DFT results

trigonal Ge$_{2}$As$_{2}$S$_{5}$ (space group P$\bar{3}$m1) / hybrid DFT (HSE06) / calculated minimum direct energy gap: 0.89 eV
monoclinic ordered Ba$_{0.75}$Sr$_{2.25}$BiBr$_{3}$ (space group C2) / hybrid DFT (HSE06) / calculated minimum direct energy gap: 2.02 eV / theoretical density: 4.27 g/cm³
cubic Hf$_{3}$Pt$_{3}$Sb$_{4}$ (space group I$\bar{4}$3d) / hybrid DFT (HSE06) / calculated minimum direct energy gap: 1.49 eV
Ba3Ca4H12BrCl (space group P-6) / hybrid DFT (HSE06) / calculated minimum direct energy gap: 4.17 eV / calculated band gap with SOC: 4.10 eV